First-principles data

- clean Al(111), N atom (in C2H6N; bonded to 2 C, and to Al of the surface) of reacted Sn(NMe2)4 (split into C6H18N3Sn (on Al) and C2H6N (on Al)), coverage 0.91 per nm²: r²SCAN on r²SCAN+rVV10 geometries (remark: other products may be lower) Bader charge of N (ground state) -1.48 e, Bader charge of N (with the core hole, counting its charge) -1.31 e, adsorbate's gain of Bader electrons with the core hole (which overstates the charge transfer) 0.49
- B-niobium(V) oxide, substitutional Li on the Nb site (LiNb): DD-RSH-CAM (remark: this charge state isn't settled) distance from the Li atom to its nearest neighbour, O (charge +1) 1.84 Å, displacement of the Li atom from the lattice site (charge +1) 0.72 Å, distance from the Li atom to its nearest neighbour, O (charge -1) 1.90 Å, displacement of the Li atom from the lattice site (charge -1) 0.46 Å, distance from the Li atom to its nearest neighbour, O (charge -4) 1.92 Å, displacement of the Li atom from the lattice site (charge -4) 0.07 Å